First-principles data

1. monoclinic NpCe$_{2}$Na$_{3}$Te$_{6}$ (C2/m, monoclinic), recoil-free γ-ray resonance absorption by neptunium-237: r2SCAN+rVV10 isomer shift against NpAl2 (Np) 24 mm/s
2. cubic NpNiRa$_{2}$O$_{6}$ (Fm$\bar{3}$m, cubic), recoil-free γ-ray resonance absorption by neptunium-237: r²SCAN isomer shift against NpAl2 (Np) -58 mm/s, quadrupole coupling (Np) 0.00 mm/s
3. Cs3Np2Br9 (R-3c), 237Np Mössbauer spectrum: r²SCAN isomer shift against NpAl2 (Np) 27 mm/s
4. monoclinic NpMnTlS$_{4}$ (P2$_{1}$/m, monoclinic), recoil-free γ-ray resonance absorption by neptunium-237: r²SCAN isomer shift against NpAl2 (Np) 7 mm/s
5. Cs3Rb2NpF9 (P-3m1), 237Np Mössbauer spectrum: r²SCAN isomer shift against NpAl2 (Np) -7 mm/s
6. orthorhombic ZrNpLiSe$_{4}$ (Imma, orthorhombic), recoil-free γ-ray resonance absorption by neptunium-237: r2SCAN+rVV10 isomer shift against NpAl2 (Np) 19 mm/s
7. monoclinic NpMg$_{2}$Rb$_{3}$Se$_{6}$ (C2/m, monoclinic), recoil-free γ-ray resonance absorption by neptunium-237: r2SCAN+rVV10 isomer shift against NpAl2 (Np) -14 mm/s
8. trigonal NpK$_{2}$Cs$_{3}$F$_{9}$ (P$\bar{3}$m1, trigonal), recoil-free γ-ray resonance absorption by neptunium-237: r²SCAN isomer shift against NpAl2 (Np) -7 mm/s
9. monoclinic NpLaNa$_{2}$O$_{6}$ (P2$_{1}$/c, monoclinic), recoil-free γ-ray resonance absorption by neptunium-237: r²SCAN isomer shift against NpAl2 (Np) -83 mm/s, quadrupole coupling (Np) 21.34 mm/s, field gradient Vzz (Np) 10.9 ×10²¹ V/m², field gradient's asymmetry (Np) 0.36
10. CsNp2F8 (C2/m), 237Np Mössbauer spectrum: r²SCAN isomer shift against NpAl2 (Np) 15 mm/s
11. NpPt6B2 (P6/mmm), 237Np Mössbauer spectrum: r²SCAN isomer shift against NpAl2 (Np) 8 mm/s
12. rhombohedral NpNaPo$_{2}$ (R$\bar{3}$m, rhombohedral), recoil-free γ-ray resonance absorption by neptunium-237: r2SCAN+rVV10 isomer shift against NpAl2 (Np) 25 mm/s
13. monoclinic NpLaNa$_{2}$S$_{4}$ (P2/m, monoclinic), recoil-free γ-ray resonance absorption by neptunium-237: r²SCAN isomer shift against NpAl2 (Np) 24 mm/s
14. RbNp2Cl11 (Ibam), 237Np Mössbauer spectrum: r²SCAN isomer shift against NpAl2 (Np) -25 mm/s
15. monoclinic NpCsBS$_{4}$ (P2$_{1}$/m, monoclinic), recoil-free γ-ray resonance absorption by neptunium-237: r²SCAN isomer shift against NpAl2 (Np) 1 mm/s
16. monoclinic ZrNp$_{2}$Rb$_{3}$S$_{6}$ (C2/m, monoclinic), recoil-free γ-ray resonance absorption by neptunium-237: r2SCAN+rVV10 isomer shift against NpAl2 (Np) 21 mm/s
17. orthorhombic NpSr$_{2}$Se$_{4}$ (Pbam, orthorhombic), recoil-free γ-ray resonance absorption by neptunium-237: r2SCAN+rVV10 isomer shift against NpAl2 (Np) 0.00 mm/s
18. monoclinic NpCd$_{2}$Tl$_{3}$Se$_{6}$ (C2/m, monoclinic), recoil-free γ-ray resonance absorption by neptunium-237: r2SCAN+rVV10 isomer shift against NpAl2 (Np) -11 mm/s
19. Na2MnNpTe4 (P2/m), 237Np Mössbauer spectrum: r2SCAN+rVV10 isomer shift against NpAl2 (Np) 12 mm/s
20. rhombohedral NpNa$_{4}$Sb$_{3}$Te$_{8}$ (R$\bar{3}$m, rhombohedral), recoil-free γ-ray resonance absorption by neptunium-237: r2SCAN+rVV10 isomer shift against NpAl2 (Np) 22 mm/s
21. Na2SrNpTe4 (P2/m), 237Np Mössbauer spectrum: r2SCAN+rVV10 isomer shift against NpAl2 (Np) 5 mm/s
22. NpTe (Fm-3m), 237Np Mössbauer spectrum: r2SCAN+rVV10 isomer shift against NpAl2 (Np) 31 mm/s
23. monoclinic C$_{4}$H$_{16}$ClN$_{8}$NpO$_{6}$ (C2/c, monoclinic), recoil-free γ-ray resonance absorption by neptunium-237: r2SCAN+rVV10 isomer shift against NpAl2 (Np) -20 mm/s
24. tetragonal Np$_{2}$BaK$_{2}$S$_{7}$ (I4/mmm, tetragonal), recoil-free γ-ray resonance absorption by neptunium-237: r2SCAN+rVV10 isomer shift against NpAl2 (Np) -22 mm/s